First-principles data

RPBE ΔSCF on r2SCAN+rVV10 geometries predicts that a C atom (bonded to 2 H and 2 C; one of 2 alike) of gaseous pyrrolidine (isolated molecule) has a core-level C 1s binding energy (from the vacuum level, calibrated to one measured line) of 290.42 eV and a core-level C 1s binding-energy shift (relative to C bonded to 4 H in gaseous CH4) of -0.42 eV.
ωB97M-V//ωB97X-D3(BJ) predicts that the gas-phase insertion SiH2I2 + SiH2 → SiH2ISiH2I has a reaction enthalpy at 298 K of -226.0 kJ/mol, a Gibbs energy of reaction at 100 °C and 1 bar of -167.1 kJ/mol, a Gibbs energy of reaction at 200 °C and 1 bar of -150.6 kJ/mol, a Gibbs energy of reaction at 300 °C and 1 bar of -134.2 kJ/mol and a Gibbs energy of reaction at 400 °C and 1 bar of -117.7 kJ/mol.
rev-vdW-DF2 on r2SCAN+rVV10 geometries gives one Cu atom on free-standing pristine monolayer 1H-WSe2, at 2% biaxial tension (remark: the same calculation in r2SCAN+rVV10 missed its lab check) a binding energy (at its deepest site, against the free atom, positive if bound) of 0.96 eV and an energy relative to the free atom (at the transition state for passing through) of 0.64 eV.
CCSD(T)//PBE0-D3(BJ) predicts that the gas-phase reaction Ge(OMe)4 + HF → GeF(OMe)3 + MeOH (remark: not checked against measurements; the barrier from the reactants' complex may be much higher) has an activation enthalpy at 298 K (one step, from separated reactants) of 30.0 kJ/mol.